Computed values

crystal & symmetry & case & theory & energy of formation [eV/atom] \\
\hline
NaCuTe & C2/m, #12 & - & r2SCAN+rVV10 & -0.57 \\
K$_{4}$CrAgAs$_{2}$ & Imm2, #44 & - & r²SCAN & -0.40 \\
AgAuS & P21/m & - & r2SCAN+D4 & -0.07 \\
Sc3OsCl3 & P21/m & - & r²SCAN & -1.59 \\
Cs$_{3}$Au$_{3}$P$_{2}$ & R$\bar{3}$m, #166 & - & r2SCAN+rVV10 & -0.60 \\
CaBe$_{2}$N$_{2}$ & I4/mcm, #140 & - & HSE06 & -1.15 \\
BeSnGeO$_{4}$ & Cm, #8 & - & r²SCAN & -1.97 \\
Rb$_{2}$CuMo$_{2}$Br$_{9}$ & R3m, #160 & - & r²SCAN & -1.05 \\
Pb$_{2}$LuSbO$_{6}$ & R3, #146 & - & r2SCAN+rVV10 & -2.12 \\
V$_{2}$Te$_{2}$I & P3m1, #156 & - & r2SCAN+rVV10 & -0.53 \\
AgCuSe & Cmcm, #63 & - & r²SCAN & -0.11 \\
CsTiF4 & P4/nmm & - & r2SCAN+U & -3.56 \\
BeB$_{2}$O$_{4}$ & I$\bar{4}$, #82 & no spin & r²SCAN & -2.64 \\
ThOsTe & F$\bar{4}$3m, #216 & - & r²SCAN & -0.47 \\
LiBa$_{2}$AlSn$_{2}$ & P$\bar{4}$m2, #115 & - & PBE & -0.56 \\
RbPt$_{2}$S$_{3}$ & R$\bar{3}$m, #166 & - & r²SCAN & -0.82 \\
MnPTe$_{3}$ & R$\bar{3}$, #148 & - & r2SCAN+rVV10 & -0.20 \\
Ba$_{2}$SrInO & P4/mmm, #123 & - & PBEsol & -1.30 \\
NbCo$_{2}$Si$_{2}$ & I4/mmm, #139 & - & r²SCAN & -0.48 \\
layered perovskite Sr$_{2}$RuO$_{4}$ & - & - & r²SCAN & -2.35 \\
K$_{2}$GeTeO$_{6}$ & R3, #146 & - & r2SCAN+rVV10 & -1.71 \\
CoPa2O6 & Pbcn & - & r2SCAN+U & -3.38 \\
CaBiUN$_{2}$ & Cmcm, #63 & - & r2SCAN+rVV10 & -1.22 \\
Co$_{2}$VO$_{4}$ & I4$_{1}$/amd, #141 & - & r2SCAN+U+rVV10 & -1.74 \\